Calculated properties

The (10-10) surface of La6RhSn2 [P-62m] (14.7 Å film) was studied in r2SCAN+D3(BJ)-ATM+SOC, where its E_vac − EF equals 2.48 eV. Within DFT-PBEsol, monoclinic Zn2Ca3Si4 (001) [C2/m] (film thickness 16.2 Å) is found to have a surface formation energy of 1.12 J/m^2. A thin film exposing the (010) face of Mg2BN2Br (approximately 10 Å thick, with Ga on the outermost B sites) was studied in DFT-HSE06, where its ionisation energy equals 5.69 eV. triclinic Zr2HfY4O12 [P-1] was studied in DFT-HSE06 (remark: doubtful: it includes the strain energy of another functional's geometry), where its energy of mixing ΔE_mix (reference states: Y4Zr3O12 and Y4Hf3O12, both in space group P-1) equals -0.659 meV/atom. Ir substituting for Pt in B20 PtAl [P213] (1 in 16) was studied in SevenNet-0 (machine-learned potential), where its ΔE_sub equals 0.09 eV. monoclinic NiPtSi2 [P21/m] was studied in DFT-HSE06, where its average volume per atom equals 13.4 Å3/atom. Within DFT-PBEsol, the (010) surface of Cu2SnS3 [Imm2] (22.8 Å film) is found to have a mean density of states in a window of roughly ±0.2 eV centred on EF of 0.060 states/eV per atom. tetragonal ScY4Se4 (110) [I4/m] (film thickness 6.2 Å) was studied in DFT-HSE06, where its E_vac − EF equals 3.05 eV. Within DFT-PBEsol, tetragonal Ni4MgAs2 (001) [P42/mnm] (film thickness 5.5 Å) is found to have a surface formation energy of 1.64 J/m^2. A neutral sulfur-on-lead antisite defect (S_Pb) (site 3 of 4) in orthorhombic Sn3Pb4S7 [Imm2] (28-site supercell) was studied in DFT-HSE06, where its calculated widest band gap in the vicinity of the Fermi level equals 0.387 eV and its calculated highest occupied to lowest unoccupied eigenvalue gap equals 0.000 eV. tetragonal La4CaN4 (101) [I4/m] (film thickness 8.9 Å) was studied in DFT-HSE06, where its mean density of states in a window of roughly ±0.2 eV centred on EF equals 0.519 states/eV per atom. Within MS-B86bl, mercury at the indium position (Hg_In) in tetragonal AlIn4As5 [I-4] (1 out of 16) is found to have a calculated widest band gap in the vicinity of the Fermi level of 0.243 eV and a calculated highest occupied to lowest unoccupied eigenvalue gap of 0.000 eV. Aluminum at the tin position (Al_Sn) (next to 1 Pt and 1 Sn) in triclinic Sn3PtSr3 [P-1] (1 out of 12) was studied in DFT-r2SCAN, where its ΔE_sub equals 0.94 eV. triclinic U2SiGeO7N [P1] (distant dopant pair) was studied in DFT-HSE06 (remark: doubtful), where its calculated widest band gap in the vicinity of the Fermi level equals 1.214 eV. orthorhombic Au2PdTi (100) [Pmmn] (film thickness 9.4 Å) was studied in WC, where its mean density of states in a window of roughly ±0.2 eV centred on EF equals 0.765 states/eV per atom. Within r2SCAN+D3(BJ), monoclinic Sn2ZrS4Se2 [C2/m] is found to have an average volume per atom of 24.2 Å3/atom. Within DFT-HSE06, the (11-20) surface of Sr2CN2F2 [P-3m1] (10.0 Å film) is found to have a surface formation energy of 0.56 J/m^2. The (11-20) surface of BaMnPtO6 [P312] (10.2 Å film) was studied in DFT-r2SCAN, where its surface formation energy equals 0.92 J/m^2. Within DFT-PBEsol, sodium at the gallium position (Na_Ga) (3-fold site) in tetragonal iron trigallide [P42/mnm] (1 out of 24) is found to have a lattice constant a of 6.170 Å, a lattice parameter c of 6.599 Å, a mean dopant-site bond length (CN = 3) of 2.689 Å and a relative variation of the volume per atom of 1.915 %. Ba4Sr3MgSi4 [Pm] was studied in PBEsol+D3(BJ) (remark: doubtful: the gap is so narrow that the bands may be crossed or inverted), where its calculated band gap equals 0.06 eV. Co4AgAl5 [P4/mmm] was studied in HISS, where its calculated band gap equals 0.00 eV. Within DFT-HSE06, the (10-10) surface of Fe2Co [P-3m1] (10.3 Å film) is found to have a calculated band gap of 0.00 eV. The (101) surface of Ta2Nb2Ru [I4/mmm] (9.4 Å film) was studied in DFT-PBEsol, where its mean density of states in a window of roughly ±0.2 eV centred on EF equals 0.735 states/eV per atom. Tantalum at the calcium position (Ta_Ca) (next to 6 Ge) in hexagonal InCaGe [P63/mmc] (x_Ta = 25%) was studied in N12, where its mean density of states in a window of roughly ±0.4 eV centred on EF equals 0.548 states/eV per atom.